DFT results

Crystal & Symmetry & System & experimental value & Method & Remark & Result \\
\hline
CoNiAg14 & Cmmm, No. 65 & - & - & PBEsol & - & mean bond length at the Co site for 12-fold coordination 2.789 angstrom \\
(111)-oriented PtCu3 surface & Pm-3m, No. 221 & 8.5-Å-thick slab & - & AM05 & - & work function Φ 4.9 eV \\
ordered Mg0.5Zn0.5Sc & P4/mmm, No. 123 & neutral Zn-on-Sc antisite, supercell size: 32 atoms & - & optPBE-vdW & - & near-Fermi-level density of states (DOS, window half-width ≈ 0.4 eV) 0.961 states/eV per atom \\
TaRuSi & P21/m & (010) surface, 7.4 Å film & bulk TaRuSi (oI36, Ima2): band gap = 0 eV (a metal, no gap) & HSE06 & - & calculated energy gap 0.0 eV \\
CoPt3Cu5 & Fmm2 & - & - & MACE-MPA-0 (machine-learned potential) & - & bulk modulus B 166 GPa \\
(100)-oriented Tl2HgGeTe4 surface & I-42m, No. 121 & 8.3-Å-thick slab & - & HISS & - & calculated energy gap 1.8 eV \\
Ti3N & P6322, No. 182 & - & - & OFR2 & doubtful: the average over energy may be far from the value at the Fermi level itself, and can even change the other way & near-Fermi-level density of states (DOS, window half-width ≈ 0.4 eV) 0.697 states/eV per atom \\
(010)-oriented InSb3Se6 surface & P21/m, No. 11 & 6.1-Å-thick slab & - & HSE06 & doubtful & calculated energy gap 0.7 eV \\
(100)-oriented Sc2S surface & P4/nmm, No. 129 & 10.8-Å-thick slab & - & HSE06 & - & work function Φ 3.0 eV \\
(11-20)-oriented ordered Cd0.25Zn0.75S0.5Te0.5 surface & P3m1, No. 156 & 8.3-Å-thick slab & - & HSE06 & - & calculated energy gap 2.6 eV \\
CdHg2Se2Te & Cm, No. 8 & - & - & r2SCAN & - & calculated electronic gap between occupied and empty levels 0.037 eV \\
MgSc4PdCu2 & R-3m, No. 166 & Au incorporated on the Pd sublattice, 1 out of 4 & - & HSE06 & doubtful: it includes the strain energy of another functional's geometry & substitution energy 0.3 eV \\
TaNb2MoS8 & Cm, No. 8 & neutral Ta-on-Nb antisite (site 1 of 2), 24-site supercell, all Δμ = 0 relative to the elemental phases & - & HSE06+D3(BJ) & doubtful: it includes the strain energy of another functional's geometry & formation energy E_f -0.1 eV \\
YRhAu2 & I-4m2 & - & - & PBEsol & - & near-Fermi-level density of states (DOS, window half-width ≈ 0.4 eV) 0.449 states/eV per atom \\
(001)-oriented scheelite-type EuVO4 surface & - & 5.7-Å-thick slab & - & HSE06 & - & magnetic moment per atom 1.0 μB per atom \\
ZrMo2N3 & P63/mcm & B substituting for N, 5.56% B & - & PBEsol & - & near-Fermi-level density of states (DOS, window half-width ≈ 0.4 eV) 0.409 states/eV per atom \\
LiAg3I4 & I-42m, No. 121 & neutral native Li interstitial, supercell size: 32 atoms & - & r2SCAN & - & largest displacement magnitude among host-lattice atoms 0.181 angstrom \\
Ti5Co6Ni & Immm & (001) surface, 17.8 Å film & - & EAM (force field) & - & surface energy per unit area 1.7 J m⁻² \\
(110)-oriented ordered In0.5Al0.5As0.5Sb0.5 surface & Pmn21, No. 31 & 15.0-Å-thick slab & - & r2SCAN & - & VBM depth below vacuum 5.1 eV \\
Ti2Pd & - & (101) film, thickness ≈ 12 Å, Hf substituted for the outermost Ti & - & optPBE-vdW & - & work function Φ 3.5 eV \\
Pd9Au2Zn & P4/mmm, No. 123 & Co incorporated on the Pd sublattice (site 1 of 4), 1 out of 18 & - & r2SCAN & - & substitution energy 0.2 eV \\
RuCuAl2 & Fm-3m & (110) surface, 4.2 Å film & - & vdW-DF-C09 & - & near-Fermi-level density of states (DOS, window half-width ≈ 0.2 eV) 0.534 states/eV per atom \\
(010)-oriented FeTa2O6 surface & C2/m, No. 12 & 3.8-Å-thick slab & - & PBEsol & - & VBM depth below vacuum 4.2 eV \\
CaMn4Al8 & Immm, No. 71 & neutral Al-site vacancy (14-fold site), supercell size: 26 atoms & - & mTASK & - & near-Fermi-level density of states (DOS, window half-width ≈ 0.4 eV) 0.454 states/eV per atom; spin polarization ratio near the Fermi energy -44.30 %; total spin moment ms of the cell 25.58 μ_B; highest spin magnetic moment among all atomic sites 3.486 μ_B \\